With LDA on r2SCAN+rVV10 geometries, we obtain for an O vacancy at the 180° domain wall on (010) in polar orthorhombic (Pca2₁) Hf0.5Zr0.5O2 (with the tetragonal pattern kept and the polar layers in register, cations ordered in planes that alternate along c, at +1% biaxial strain across the polar axis, charge +2, defect at (0.25, 0.75, 0.25) of the non-polar parent's cell, 3-fold O site, one defect per 53 Å² of wall) (remark: not checked against measurements; the periodic cell distorts the wall's potential step; the wall slides freely from some places; the wall is held partway through a step, so it depends on the defects' spacing; uncorrected for its images' field, which can attract the wall) an Eb to the domain wall (positive if attractive) of 0.557 eV.
With PBEsol on r2SCAN+rVV10 geometries, we obtain for hydrogen substituting for nitrogen at the 180-degree domain wall on (11-20) in wurtzite AlN (IDB in the armchair configuration, defect charge q = +2, DW area of 107 Å² per defect) (remark: not checked against measurements; uncorrected for its images' field, which can attract the wall) an Eb to the domain wall (positive if attractive) of 0.372 eV and a magnitude of the energy change of the defect from one domain to the other of 0.000 eV.
With r2SCAN+rVV10, we obtain for Al-for-Hf substitution at the (010)-plane 180° ferroelectric domain wall in o-phase (Pca2_1) Hf0.5Zr0.5O2 (with the tetragonal pattern reversed and the polar layers in register, which is locally Pbca, cations ordered in planes that alternate along c, at +1% biaxial strain across the polar axis, charge -1, defect at (0, 0, 0) of the non-polar parent's cell, one defect per 53 Å² of wall) (remark: not checked against measurements; uncorrected for its images' field, which can attract the wall) an Eb to the domain wall (positive if attractive) of 0.001 eV and a magnitude of the energy change of the defect from one domain to the other of 0.000 eV.
With LDA on r2SCAN+rVV10 geometries, we obtain for paired Y_Hf and V_O at the 180° DW on (100) in o-HfO2 (Pca2_1) (with the tetragonal pattern reversed and the polar layers in register, charge +1, defect at (0, 0, 0) and (0.25, -0.25, 0.25) of the non-polar parent's cell, 3-fold O site, one defect per 51 Å² of wall) (remark: not checked against measurements; the defect changes its form as the wall passes; a layer can be half reversed, so the wall's places are only nominal; the wall slides freely from some places; the wall is held partway through a step, so it depends on the defects' spacing; uncorrected for its images' field, which can attract the wall) an Eb to the domain wall (positive if attractive) of 1.265 eV.